Computed values

Rh-Zn compound Rh7Zn [Fm-3m]; N12; bulk modulus: 249 GPa
N2PbSiSn4 [P2/m]; DFT-PBEsol; lowest optical phonon at the zone centre (negative if imaginary): -210.2 cm⁻¹
Ge3S4Te2 [P3m1], biaxially strained by +1% in the (0001) plane, cell otherwise fixed; r2SCAN+D3(BJ); mean distance to the nearest neighbour: 2.542 Å; shortest distance from S to its first shell of neighbours: 2.404 Å; longest distance from S to its first shell of neighbours: 2.437 Å
Zr4Mo2C3 (zirconium molybdenum carbide) [P3m1]; DFT-HSE06; theoretical band gap: 0.00 eV
Ni-Pd-In compound Ni5PdIn2 [I4/mmm]; DFT-PBEsol; volume: 13.1 Å³ per atom
ordered SnSe0.5Te0.5 [Pmn2_1], uniaxial strain ε = +0.8% along [100]; r2SCANh; theoretical smallest direct gap: 1.306 eV
Pt3S3Se5Sn [Pm]; MS0; theoretical smallest direct gap: 1.004 eV
Li3PtPd8 [R-3m]; PBEsol+DMFT; largest lasting moment of a d shell in the paramagnet: 0.040 μB; largest instantaneous moment of a d shell: 0.704 μB; mass enhancement of the quasiparticles: 1.080
KZn4P3 (potassium zinc phosphide) [R-3m]; PBEsol+D3(BJ); shear modulus (Hill average): 40.08 GPa; Young's modulus (Hill average): 99.70 GPa; elastic constant C11: 137.3 GPa; elastic constant C12: 45.71 GPa; elastic constant C13: 30.87 GPa
O2Se [P4_2/mbc], uniaxial strain ε = -2.4% along [100]; rev-vdW-DF2; median energy of the optical transitions: 6.198 eV; energy relative to the unstrained cell: 0.738 meV/atom; uniaxial stress, positive in tension: -0.491 GPa
4H-SZn, [0001]–[1-100] shear strain: +5.4%; PBE0; theoretical smallest direct gap: 3.837 eV [measured: unstrained SZn (4H, P63mc): band gap 3.85 eV]
AgAuCl5FK2 [Fmm2]; DFT-PBEsol; theoretical band gap: 0.23 eV
LaZn2In [Cmcm]; PET-OMat-S (machine-learned potential); lowest optical phonon at the zone centre (negative if imaginary): 64.49 cm⁻¹
Ca-Li-Sn compound Ca4LiSn2 [R-3m]; PET-OMat-S (machine-learned potential); shear modulus (Hill average): 20.93 GPa; Young's modulus (Hill average): 51.24 GPa; elastic constant C11: 59.13 GPa; elastic constant C12: 20.82 GPa; elastic constant C13: 13.70 GPa; elastic constant C33: 63.70 GPa
Nb-Al-Co compound NbAl2Co [I4/mmm], ferromagnetic (001) sheets with alternating magnetization; rMS-RPBEl (remark: doubtful: it includes the strain energy of another functional's geometry); energy relative to the ferromagnetic start: -60.89 meV per Co atom
GeMgO6Te [P312]; evGW0@r2SCAN; theoretical band gap: 6.06 eV